Computed values

Task: estimate the r2SCAN on HSE06 geometries result for a nearest-neighbor Ge_Al–O_i pair in α-alumina (charge 0, spin 1/2, about C1 symmetry, nucleus: O with 1 Ge at 1.84 Å, 1 O at 1.85 Å and 2 Al at 1.90 to 2.02 Å, part of the defect, 1.85 Å from the atom with the most spin) (remark: this charge is never the stable one).
Answer: quadrupole coupling eQVzz/h of ¹⁷O 5.03 MHz and net spin on the atom (in its Voronoi cell) 0.425 electrons

Q: What does DD-PBE0 on HSE06 geometries give for a nearest-neighbor N_O–Ta_Hf pair in m-hafnium oxide (charge -1, spin 1/2, on the O site with 4 Hf at a mean 2.20 Å, about C1 symmetry, nucleus: O with 2 Hf at 2.03 to 2.12 Å and 1 Ta at 2.09 Å, 2.09 Å from the atom with the most spin) (remark: the sign means little, as η is near 1)?
A: The quadrupole coupling eQVzz/h of ¹⁷O is -1.38 MHz.